First-principles data

Formula  Case  Theory  Remark  Result
added carbon atom in amorphous W4N  in one cell, at the most stable site, with nearby atoms W 2.14, W 2.14, W 2.17, W 2.26, W 2.29, W 2.42, W 2.43 Å away  r²SCAN  a learned potential made the glass  ω_min of the three C vibrational modes in the frozen-host approximation 416 cm^-1; ν_2 of C (fixed host, ν_1 ≤ ν_2 ≤ ν_3) 594 cm^-1; wavenumber of the highest of three localised carbon modes in a rigid host 635 cm^-1
interstitial C atom in the subsurface layers of the Ni/Si-terminated NiSi(010) slab  axes b < a < c, 1.7 C atoms/nm², most stable site up to 2.15 Å deep  rev-vdW-DF2  a host atom moved far off its site  C vib. freq. (fixed host, min. of 3 modes) 221 cm^-1; ν_mid(C) (middle of 3 modes, fixed host) 407 cm^-1; wavenumber ν̃ of the highest of three localised carbon vibrations in a static lattice 690 cm^-1